[DD-RSH-CAM] β-AgVO₃ in Cm, monoclinic, interstitial hydrogen atom (Hᵢ): (+/0) defect level above the top of the valence band = 1.14 eV, (+/0) defect level below the bottom of the conduction band = 2.61 eV
[r²SCAN+rVV10 with HSE06 band edges] SiSe2 in I-42d, B on Si's site (remark: further charges may be stable): (0/-) defect level above the top of the valence band = 0.86 eV, (0/-) defect level below the bottom of the conduction band = 2.42 eV
[DD-RSH-CAM] AcCl₃ in P6₃/m, hexagonal, substitutional oxygen impurity at the chlorine site (O_Cl): (2+/+) defect level above the top of the valence band = 0.99 eV, (2+/+) defect level below the bottom of the conduction band = 6.96 eV, (+/0) defect level above the top of the valence band = 2.41 eV, (+/0) defect level below the bottom of the conduction band = 5.55 eV, (0/-) defect level above the top of the valence band = 3.11 eV, (0/-) defect level below the bottom of the conduction band = 4.85 eV
[r²SCAN with HSE06 band edges] ordered Cd₀.₅Zn₀.₅O in Pna2₁, orthorhombic, interstitial hydrogen atom (Hᵢ): (+/0) defect level above the top of the valence band = 1.58 eV, (+/0) defect level below the bottom of the conduction band = 0.02 eV
[PBE0] rutile SnO₂, defect pair of an oxygen monovacancy and a substitutional fluorine impurity at the oxygen site (V_O–F_O): (3+/+) defect level above the top of the valence band = 2.37 eV
[r²SCAN+rVV10 with HSE06 band edges] 3R-MoSeS in R3m, Se on Mo's site: (0/-) defect level above the top of the valence band = 0.59 eV, (0/-) defect level below the bottom of the conduction band = 0.78 eV, (-/2-) defect level above the top of the valence band = 1.10 eV, (-/2-) defect level below the bottom of the conduction band = 0.27 eV
[HSE06] ordered ZnSe₀.₅S₀.₅ in P3m1, trigonal, zinc monovacancy (V_Zn), Wyckoff position 1a (0, 0, 0): (2+/0) defect level above the top of the valence band = 0.29 eV, (2+/0) defect level below the bottom of the conduction band = 2.37 eV, (0/-) defect level above the top of the valence band = 0.46 eV, (0/-) defect level below the bottom of the conduction band = 2.20 eV, (-/2-) defect level above the top of the valence band = 0.62 eV, (-/2-) defect level below the bottom of the conduction band = 2.04 eV
[HSE06] double perovskite Ba₂InSbO₆, substitutional lanthanum impurity at the barium site (La_Ba): (+/0) defect level above the top of the valence band = 2.62 eV, (+/0) defect level below the bottom of the conduction band = 0.00 eV
[HSE06] Bi₄V₂O₁₁ in P1̄, triclinic, interstitial hydrogen atom (Hᵢ): (+/0) defect level above the top of the valence band = 1.91 eV, (+/0) defect level below the bottom of the conduction band = 1.39 eV
[r²SCAN with HSE06 band edges] Ba(NO₃)Cl in Pnma, orthorhombic, substitutional sulfur impurity at the chlorine site (S_Cl): (3+/2+) defect level above the top of the valence band = 0.47 eV, (3+/2+) defect level below the bottom of the conduction band = 4.43 eV, (2+/+) defect level above the top of the valence band = 0.94 eV, (2+/+) defect level below the bottom of the conduction band = 3.96 eV, (+/0) defect level above the top of the valence band = 2.40 eV, (+/0) defect level below the bottom of the conduction band = 2.50 eV
[r²SCAN with HSE06 band edges] NaBaPdH₃ in P6₃/mmc, hexagonal, hydrogen monovacancy (V_H): (+/0) defect level above the top of the valence band = 1.32 eV, (+/0) defect level below the bottom of the conduction band = 1.02 eV, (0/-) defect level above the top of the valence band = 1.86 eV, (0/-) defect level below the bottom of the conduction band = 0.48 eV
[HSE06] ordered Mg₀.₇₅Hg₀.₂₅Se in P4̄3m, cubic, substitutional nitrogen impurity at the selenium site (N_Se): (+/-) defect level above the top of the valence band = 0.73 eV, (+/-) defect level below the bottom of the conduction band = 1.60 eV